DFT results

amorphous In-Ga-Zn-O (In:Ga:Zn = 1:2:1), Ga atom (neighbours O at 1.81, 1.81 and 1.85 Å; H at 1.71 Å; nearest metal Ga at 3.09 Å; 1.71 Å from the defect) at interstitial H (charge 0; as H on metal; nearest metals Ga at 1.7 Å, Ga at 2.7 Å, In at 2.9 Å, Ga at 3.0 Å and Ga at 3.1 Å) | r2SCAN meta-GGA (remark: a learned potential made the glass; this form is never the stable one in HSE06) | s-orbital spin population in the atom's PAW sphere -0.013 electrons | l = 1 projected spin population in the atom's PAW augmentation sphere 0.039 electrons | local d spin magnetization in the PAW sphere 0.034 electrons
gas-phase dissociative electron attachment e⁻ + MoO2(NEtMe) → MoO2 + NEtMe⁻ | PBE0-D3(BJ)//ωB97X-D3(BJ) (remark: not checked against measurements) | thermochemical reaction threshold ΔE(0 K) 3.31 eV
a shorted capacitor of polar (Pca21) Hf0.5Zr0.5O2 (001) between W(110) electrodes, 8 cation planes thick, ordered alloy, bcc W strained to fit the film, abrupt single-domain model, polarization counted from cubic fluorite, with Al in place of all the outermost cations and 1/2 O removed for each outermost cation at its top interface, polarized away from the top interface, planes counted from the interface that the polarization points away from | r²SCAN+rVV10 (remark: not checked against measurements) | g(EF) for cation layer 1 0.013 per eV per cation | g(EF) for cation layer 2 0.0052 per eV per cation | g(EF) for cation layer 3 0.00040 per eV per cation | g(EF) for cation layer 4 3.2e-05 per eV per cation | g(EF) for cation layer 5 5.3e-05 per eV per cation | g(EF) for cation layer 6 0.00066 per eV per cation
gaseous CaMe, name: methylcalcium | ωB97M-V//ωB97X-D3(BJ) | weight of Ca-centered 4s orbitals in the vertical-ionization hole orbital 81 % | weight of C-centered 2p orbitals in the vertical-ionization hole orbital 6 % | hole-orbital weight outside the occupied free-atom shells (vertical ionization) 10 % | hole-orbital RMS radius (vertical ionisation) 2.4 Å
antipolar orthorhombic (Pbca) HfO2 with Lu on 12.5% of the cation sites and compensating vacancies on 3.12% of the O sites, stress-free, one quasi-random Hf28Lu4O62 cell | r²SCAN+rVV10 | mean Lu charge state from Bader partitioning, positive for electron loss 2.22 e | mean Hf charge state from Bader partitioning, positive for electron loss 2.72 e | mean O charge state from Bader partitioning, positive for electron loss -1.37 e
quartz (SiO₂) in P3₂21, Cᵢ, lowest-energy configuration for each charge state | HSE06 hybrid DFT (remark: energies and stresses disagree on it; not checked against measurements) | relaxation volume of the defect with charge -2, electron chemical potential at the VBM 2.8 Å^3 | V_rel (q = -2, EF = CBM) -30.8 Å^3
antipolar o-Hf₀.₅Zr₀.₅O₂ (211) film (Pbca, freestanding, 5 cation layers thick), pristine surface, alternating planes of hafnium and zirconium, indexed using lattice parameters 10.0, 5.2 and 5.1 Å | one-shot HSE06 on r²SCAN+rVV10 orbitals and geometries (remark: this method missed its lab check; the k-mesh can miss a band edge) | ionization energy from the bulk VBM at the surface with the higher vacuum level 8.27 eV | ionization energy from the bulk VBM at the surface with the lower vacuum level 8.22 eV
zinc-blende Ge₀.₅Si₀.₅, Cu_Ge, μi = μi(pure element) for every species | rev-vdW-DF2 with HSE06 band edges (remark: not checked against measurements) | formation energy for EF in the middle of the band gap 1.52 eV | equilibrium charge state for a mid-gap Fermi level -1 e
aqueous conversion of [Au(C2H5NO2)(OH)(H2O)2]²⁺ (square planar, singlet, ligand bound by 1 amine N, protonated at carboxyl O) to [Au(C2H5NO2)(OH)(H2O)]²⁺ (square planar, singlet, ligand bound by 1 amine N and 1 carboxyl O, protonated at carboxyl O), balanced by liquid water; ligand, in any protonation state: glycinate | ωB97M-V/SMD//B3LYP-D4 with no outer waters (remark: not checked against measurements) | ΔG° at 25 °C -0.7 kJ/mol
BN in F4̄3m, tensile axis ∥ [110], all other σij = 0 | HSE06 on r²SCAN geometries (remark: past the first instability in r2SCAN; on a coarse k-mesh that may miss the band edges) | bandgap at the r2SCAN peak stress 3.05 eV
H-passivated Si(100)-2×1 surface made up of H–Si–Si–H dimers, band of the antisymmetric deformation of CH3 bonded to N (mixed with the antisymmetric deformation of CH3 bonded to C; the lower in wavenumber of 2 such; one mode per cell) at the reacting site after the step Si-H* + Hf(NEtMe)4 → Si-NEtMe* + HfH(NEtMe)3, cell covering 1.2 square nanometres | r²SCAN+rVV10 (remark: not checked against measurements; this method's intensities are noisy on Si and Ge, and weak ones by twofold or more; the product may have lower forms) | IR intensity per cell with the field normal to the surface 0.3 km/mol
gas-phase reaction TaF5 → TaF4 + F | PBE0-D3(BJ) | length of the Ta-F bond to the dissociating ligand before dissociation 1.873 Å | Wiberg-Mayer bond order to the leaving group (total) 0.80 | relaxed force constant of the bond that breaks 454 N/m | q_Bader(leaving ligand) in the reactant -0.67 e | vertical bond dissociation energy, electronic energy only 698 kJ/mol
Hf₀.₂₅Zr₀.₇₅O₂, polar orthorhombic Pca21 structure, O sublattice 1.56% vacant with no charge compensation, zero stress, single Zr₂₄Hf₈O₆₃ SQS, homogeneous polarization switching via the tetragonal phase | r2SCAN meta-GGA (remark: not checked against measurements) | activation barrier for ferroelectric switching 49.6 meV per formula unit | energy of the switched state relative to the initial state, with the dopant sites unchanged 0.8 meV per formula unit | switched charge density along c divided by two (Ps) 52.6 μC/cm²
aqueous complex formation ([Mg(H₂O)₆]^2+ + SO₄^2- = [Mg(SO₄)(H₂O)₅] + H₂O), ligand, in any protonation state: sulfate | ωB97M-V/C-PCM//B3LYP-D4 with no outer waters (remark: the same calculation in ωB97M-V/SMD missed its lab check) | log stability constant (log₁₀ K) at 25 °C 14.6
clean amorphous InGaZnO₄, Cl atom (bonded to Si, and to Zn of the surface) of intact adsorbed SiCl4, θ = 0.86 nm⁻² | r²SCAN+rVV10 (remark: one small patch, and a learned potential made the glass; at best metastable, as a reacted form is lower) | bond distance R(Cl–Si) 2.28 Å | length of the Cl-Zn bond to the substrate 2.35 Å | perpendicular height above the outermost heavy atom of the adsorbate-free substrate 0.7 Å
cleavage of the Ti–O bond by aqueous OH⁻ in the Ti(OH)₃-OTi(OH)₃ cluster model of TiO₂, with 3 extra water molecules treated explicitly, 1 mol L⁻¹ etchant, via hydrolysis | LC-ωPBE-D3(BJ)/SMD//B3LYP-D4 (remark: this method missed its lab check; includes the metal's uptake of water; the metal may hold too few waters; forms with a further bridge, which can be much lower, were left out) | Gibbs free energy of the reactant complex relative to the separated reactants at 25 °C -37.1 kJ/mol | ΔG‡ (Ti–O cleavage, 25 °C, vs. separated reactants) 1.6 kJ/mol | Gibbs free energy of the product complex relative to the separated reactants at 25 °C -15.3 kJ/mol
CH₃CH₂CH₂CH_ad → CH₃CH₂CH₂C_ad + H_ad on TiSi₂(021) (C49 phase, Si termination, axes b > c > a) | rev-vdW-DF2 | C-H separation at the saddle point for the dissociating bond 1.64 Å | magnitude of the TS imaginary frequency with the slab atoms held fixed 885 cm-1 | transition-state net Bader charge of the adsorbate -1.50 e | ZPE correction to the forward barrier -0.15 eV
layered h-AlN (constrained flat) doped with 8.33 cat.% Ca and with O on 8.33% of the anion sites, fully relaxed Al₄₄Ca₄N₄₄O₄ supercell, one special quasi-random structure | DFT (PBEsol) (remark: not checked against measurements) | total energy relative to the wurtzite structure 170.1 meV per formula unit
the gas-phase dissociation ZrCl(NH2)2⁺ → Zr(NH2)2⁺ + Cl | ωB97M-V//ωB97X-D3(BJ) (remark: not checked against measurements) | dissociation energy D_0 5.03 eV
amorphous In-Ga-Zn-O (In:Ga:Zn = 3:1:2), O atom (bonded to 1 Ga and 2 Zn at 1.80 to 1.89 Å), defect-free, melt-quenched sample 6 | r2SCAN meta-GGA (remark: such values missed their lab check; a learned potential made the glass) | C_Q(¹⁷O) 4.77 MHz | quadrupolar asymmetry 0.07
Lu₅Pt₃ in P6₃/mcm, r2SCAN-relaxed structure | LAK + Boltzmann transport with a constant mean free path (remark: the same calculation in r2SCAN missed its lab check; a component's sign depends on the scattering that is assumed) | normal Hall coefficient at 295 K (low field along a, negative for n-type conduction) 1.20 ×10⁻¹⁰ m³/C | 295 K low-field ordinary Hall coefficient (B along c, electrons negative, holes positive) -0.801 ×10⁻¹⁰ m³/C | direction-averaged ordinary low-field Hall coefficient RH at 295 K (negative for electrons) 0.532 ×10⁻¹⁰ m³/C
Pt₅ZnP in P4/mmm | r2SCAN meta-GGA | lattice constant a 3.888 Å | lattice parameter c 6.943 Å
Mo monomer on W(110) with a quarter of the first-layer atoms replaced by Zr | RPBE (remark: the same calculation in r2SCAN+rVV10 missed its lab check on metal adatoms; the added element's arrangement is assumed) | adsorption energy referenced to the isolated gas-phase atom (negative if bound) -5.061 eV
shorted ferroelectric capacitor with P4mm BaTiO₃(001) meeting the terminal Ru plane of RuAl(001) at both interfaces, 17-cation-layer film, TiO₂ termination, CsCl-structured RuAl strained to the film lattice, abrupt monodomain model | spin-polarized r²SCAN+rVV10 on geometries relaxed without spin (remark: the same calculation in r2SCAN+rVV10 missed its lab check; the electrode is strained by up to 5.9%; carriers spilled into the film in r2SCAN+rVV10, so barriers and fields reflect a pinned band edge, not the interface; includes any change in the interface's bonding) | change in the interfacial barrier EC − EF on ferroelectric switching (P away from minus toward the electrode) 0.65 eV